EV93 predicts that Cu2CdSnTe4 (space group Aem2) has a density of electronic states g(E) within roughly 0.4 eV on either side of the Fermi level of 0.319 states/eV per atom. HSE06 hybrid DFT predicts that Sc4GeAsTe2 (space group P2/m, No. 10) has a density of electronic states g(E) within roughly 0.2 eV on either side of the Fermi level of 0.277 states/eV per atom, a shear modulus (VRH average) of 50.75 GPa, a Hill Young's modulus E_H of 124.8 GPa, a Poisson's ratio (Hill) of 0.230, a polycrystalline longitudinal sound velocity of 5.240 km/s and a polycrystalline transverse sound velocity of 3.103 km/s.